Computed values

| Compound | Space group | Theory | Bulk modulus K [GPa] |
|---|---|---|---|
| YAlCO | No. 186 | HSE06 | 165 |
| MnCoNiZn intermetallic | No. 216 | PET-OMat-S (machine-learned potential) | 159 |
| Ta3W6NbMo2 intermetallic | No. 71 | PBEsol | 277 |
| In4Br3Cl | Cm | PBEsol | 21 |
| SrCd2Bi2 intermetallic | No. 164 | HSE12s | 36 |
| ScBS3 | R-3c | PET-MAD-S 1.6 (machine-learned potential) | 77 |
| B6PAs3Sb2 | P3m1 | PET-OMat-S (machine-learned potential) | 118 |
| Mo4AlGeC2 | No. 187 | PBEsol | 213 |
| Y2Pt2Au intermetallic | No. 71 | PBEsol | 126 |
| Ta2WReP4 (tantalum tungsten rhenium phosphide) | No. 187 | PBEsol | 238 |
| K2La2SSe3 | No. 156 | PBEsol | 35 |
| ScRh2Cu | P4/mmm | PET-OMat-S (machine-learned potential) | 152 |
| Y2CoRh2Ge (yttrium cobalt rhodium germanide) | No. 12 | PET-OMat-S (machine-learned potential) | 130 |
| MgSc2N (magnesium scandium nitride) | No. 166 | HSE06 | 83 |
| Sc4HfZrIn2 | I4/mmm | HSE12s | 77 |
| Sc4Pb3Ge | Cm | PET-OMAD-S (machine-learned potential) | 70 |